DFT results

Formula & Symmetry & System & Functional & Result \\
\hline
AgO5SmU & P-1, no. 2 & - & r2SCAN & crystal density 8.02 g/cc; decomposition energy ΔE_d (compound minus competing phases) 40 meV atom⁻¹ \\
Ba4CoFeN4 & P-1, no. 2 & - & r2SCAN & crystal density 5.46 g/cc; decomposition energy ΔE_d (compound minus competing phases) 87 meV atom⁻¹; atomization energy per atom 4.27 eV atom⁻¹ \\
Co2N3NbSr & P1, no. 1 & - & r2SCAN & crystal density 6.38 g/cc; atomization energy per atom 5.06 eV atom⁻¹; D(E_F) 0.22 per eV per atom \\
BeHgTe2 & P4_2/m, no. 84 & - & HSE06 & calculated bandgap 2.09 eV \\
AlMo3N6Ti & P6_322, no. 182 & (10-12)-oriented surface & PBEsol & work function φ 4.14 eV \\
Ba3O5Zn2 & Cmcm, no. 63 & - & r2SCAN & heat of formation -2.33 eV atom⁻¹ \\
Ruddlesden-Popper Mo2O7Sr3 & I4/mmm, no. 139 & - & r2SCAN+rVV10 & decomposition energy ΔE_d (compound minus competing phases) 0 meV atom⁻¹; D(E_F) 0.34 per eV per atom \\
Cr4S12VW & Amm2, no. 38 & - & r2SCAN & bulk modulus B_0 31 GPa \\